Simulation summary

AlMe2Cl adsorbed on GaAs(100)-(2×2), ending in As-S pairs, coverage 0.78 per nm², intact | r²SCAN+rVV10 | net Bader charge on the adsorbate 0.00 e | vacuum level shift on adsorption 0.11 eV
trisilylamine adsorbed on bare Mo(110), coverage 0.89 per nm², intact | r²SCAN+rVV10 (remark: partly dissociated, with a bond stretched by over 18%; at best metastable, as a reacted form is lower in r2SCAN+rVV10) | net Bader charge on the adsorbate -1.52 e | work function change on adsorption -0.18 eV
BF3/Rh(111), clean surface, coverage 1.01 per nm², intact | r²SCAN+rVV10 | net Bader charge on the adsorbate -0.08 e | work function change on adsorption -0.11 eV
CrO2Cl2/Cu(111), clean surface, coverage 1.14 per nm², intact | r²SCAN+rVV10 | net Bader charge on the adsorbate -1.25 e | work function change on adsorption 0.42 eV | magnitude of the adsorbate's Hirshfeld spin moment 1.91 μB
CH2F2 on p(2×2)-O/Ir(111), 0.25 ML O in fcc hollows, coverage 0.98 per nm², intact | r²SCAN+rVV10 | net Bader charge on the adsorbate 0.00 e | work function change on adsorption -0.63 eV
SiIN(C(CH3)(NCH(CH3)2))(CH(CH3)2)* on NiSi2(111) (Si termination) | rev-vdW-DF2 | net Bader charge on the adsorbate -0.26 e | work function change on adsorption (one adsorbate per 1.54 nm²) -1.10 eV | highest harmonic wavenumber of the adsorbate 3098 cm-1
adsorbed O2 on rutile TiO2(110) after fluorination to 5.2 terminal plus 5.2 bridging F per nm², coverage 0.87 per nm², intact | r²SCAN+rVV10 (remark: the surface is metastable, as it has a lower form) | net Bader charge on the adsorbate 0.00 e | vacuum level shift on adsorption -0.04 eV | magnitude of the adsorbate's Hirshfeld spin moment 1.99 μB
Al(NEt2)3 adsorbed on hydroxylated α-Al2O3(0001), with 15.3 bridging OH per nm², coverage 0.73 per nm², intact | r²SCAN+rVV10 (remark: a bond of the surface opens) | net Bader charge on the adsorbate 0.12 e | vacuum level shift on adsorption 0.67 eV